Simulation summary

transition-state theory on r2SCAN+rVV10 predicts that the reaction O-H* + Cu(dmap)2 → O-Cu(dmap)* + Hdmap (Cu(dmap)2 = bis(1-dimethylamino-2-propoxo)copper) on methylated amorphous SiO<sub>2</sub> with 2.8 Si-CH<sub>3</sub>/nm² and 1.4 OH/nm² (model of SiOCH) (in-plane cell area 1.45 nm², pressure of the gas 10 Pa) (remark: this method missed its lab check on sticking probabilities; one patch of a glass that a learned potential made; the slab may have a lower form) has a log10 of the net rate per site in s⁻¹ at 150 °C, ignoring competing reactions of 2.7, a log10 of the net rate per site in s⁻¹ at 250 °C, ignoring competing reactions of 3.4, a log10 of the net rate per site in s⁻¹ at 350 °C, ignoring competing reactions of 3.5 and a log10 of the net rate per site in s⁻¹ at 450 °C, ignoring competing reactions of 3.2. transition-state theory on rev-vdW-DF2//r2SCAN+rVV10 gives the reaction Ru(EtCp)2 → C14H17Ru* + H* (by C-H scission; Ru(EtCp)2 = bis(ethylcyclopentadienyl)ruthenium) at a full inhibitor layer of aniline (bound by aniline → C6H6N* + ½ H2; 2.7 per nm²) on clean W(110) (in-plane cell area 1.48 nm², pressure of the gas 10 Pa) (remark: not checked against measurements; assumes that the H is carried off; the inhibitors move aside, over an unknown barrier; with estimated vibrations) a log10 of the net rate per site in s⁻¹ at 150 °C, ignoring competing reactions of -7.3, a log10 of the net rate per site in s⁻¹ at 250 °C, ignoring competing reactions of -6.2 and a log10 of the net rate per site in s⁻¹ at 350 °C, ignoring competing reactions of -5.5.